{"compound": "Mn at the Σ11 (113)[1-10] symmetric tilt grain boundary in fcc Rh", "system": "1.19 solute atoms per nm²", "method": "DFT (r2SCAN)", "remark": "this method missed its lab check", "segregation energy at the most favorable segregation site, referenced to the lowest-energy bulk Rh site (negative means segregation is favorable) [eV]": -0.08}